Calculated properties

r²SCAN+rVV10 predicts that a Mo atom (bonded to 6 C) of intact adsorbed Mo(CO)6 on HfO2 (amorphous, 6.7 surface F per nm²) (at a coverage of 0.84/nm²) (remark: one small patch, and a learned potential made the glass; the surface is metastable, as it has a lower form) has a Mo-C bond length (min) of 2.00 angstrom, a maximum bond distance r_max(Mo–C) of 2.09 angstrom and a height h above the top non-H atom of the adsorbate-free slab of 1.7 angstrom. r²SCAN+rVV10 gives a Mo atom (bonded to 6 C) of intact adsorbed Mo(CO)6 on clean (100) surface of MgO (at a coverage of 0.71/nm²) (remark: a bond of the surface opens) a Mo-C bond length (min) of 2.00 angstrom, a maximum bond distance r_max(Mo–C) of 2.29 angstrom and a height h above the top non-H atom of the adsorbate-free slab of 3.3 angstrom.